Simulation summary

With DFT-r2SCAN, we obtain for YAgGa2 (space group Cmcm) a dip position in the reflection spectrum of 410 nm and a dip reflectance of 49 %.

Calculations on As1 Au1 La1 (space group Cm) with DFT-r2SCAN yield a formation energy of -1.11 eV per atom.

With r²SCAN+rVV10, we obtain for Ba1 Pt1 Te1 (space group P-6m2) an average atomic basin volume of barium from Bader analysis of 26.1 Å3, an average atomic basin volume of platinum from Bader analysis of 29.0 Å3 and an average atomic basin volume of tellurium from Bader analysis of 30.8 Å3.

With DFT-r2SCAN, we obtain for Al2 Sn1 Ti3 (space group Cmmm) a C44 of 106 GPa, a C55 of 109 GPa and a C66 of 84.8 GPa.

Calculations on Ho2Te4O11 (space group C2/c) with DFT-r2SCAN yield a formation energy of -2.01 eV per atom.

With DFT-r2SCAN, we obtain for Ga3 Ir4 Sc1 Y2 (space group P-4m2) an absorptive part of the interband relative permittivity at 0.5 eV of 56, an absorptive part of the interband relative permittivity at 0.75 eV of 30, an absorptive part of the interband relative permittivity at 1 eV of 21, an absorptive part of the interband relative permittivity at 1.25 eV of 20, an absorptive part of the interband relative permittivity at 1.5 eV of 20 and an absorptive part of the interband relative permittivity at 2 eV of 19.

Calculations on Ca3Zn8Al (space group R3m) with DFT-r2SCAN yield an absorptive part of the interband relative permittivity at 0.5 eV of 151, an absorptive part of the interband relative permittivity at 0.75 eV of 85, an absorptive part of the interband relative permittivity at 1 eV of 53, an absorptive part of the interband relative permittivity at 1.25 eV of 41, an absorptive part of the interband relative permittivity at 1.5 eV of 36 and an absorptive part of the interband relative permittivity at 2 eV of 24.

Calculations on Ag1 Al3 As2 Te2 (space group P-4m2) with r²SCAN+rVV10 yield a conduction-band effective mass parallel to the ab plane of 0.28 m_0 and an electron effective mass me* along the c direction of 11 m_0.

With DFT-r2SCAN, we obtain for Cu1 Ho1 Si1 (space group P63/mmc) an average Bader charge of Ho of 1.64 e, an average Bader charge of Cu of -0.61 e and an average Bader charge of Si of -1.03 e.

Calculations on Au3 Ge4 Mg1 Sr2 (space group P-4m2) with DFT-r2SCAN yield an optical absorption per unit volume of a small spherical particle in water between 400 and 700 nm of 21 μm²/μm³ and an optical absorption per unit volume of a small spherical particle in water between 700 and 1350 nm of 7.4 μm²/μm³.

With DFT-r2SCAN, we obtain for ye'elimite (tetracalcium trialuminate sulfate) (space group I-43m) a principal component of the electric field gradient at the calcium site of 3.70 ×10²¹ V/m², a calcium electric field gradient (EFG) asymmetry parameter of 0.00, a magnitude of CQ(Ca) of 3.65 MHz, a highest nuclear quadrupole resonance frequency of calcium of 0.782 MHz, a principal component of the electric field gradient at the aluminum site of 1.61 ×10²¹ V/m² and an aluminum electric field gradient (EFG) asymmetry parameter of 0.00.

Calculations on Ba2 Ca6 Sr5 (space group Pbam) with DFT-r2SCAN yield an average Bader charge of Ba of 0.79 e, an average Bader charge of Sr of 0.46 e and an average Bader charge of Ca of -0.64 e.

With DFT-r2SCAN, we obtain for Al1 Ni12 Ti2 V1 (space group P-6m2) an occupation n_3d per Ti atom of 3.0, a centre of gravity of the occupied Ti 3d states with respect to the Fermi energy of -2.89 eV, an occupation n_3d per V atom of 3.9, a centre of gravity of the occupied V 3d states with respect to the Fermi energy of -2.96 eV, an occupation n_3d per Ni atom of 8.8 and a centre of gravity of the occupied Ni 3d states with respect to the Fermi energy of -2.33 eV.

Calculations on Ag4 Ge2 La3 Sn2 (space group Immm) with DFT-r2SCAN yield a formation energy of -0.65 eV per atom.

With DFT-r2SCAN, we obtain for Ag1 Ca5 Rh2 (space group I4/mcm) an optical absorption per unit volume of a small spherical particle in water between 400 and 700 nm of 25 μm²/μm³ and an optical absorption per unit volume of a small spherical particle in water between 700 and 1350 nm of 7.2 μm²/μm³.

Calculations on B2 LaIn with DFT-r2SCAN yield a C11 of 63.3 GPa, a C12 of 45.8 GPa and a C44 of 40.6 GPa.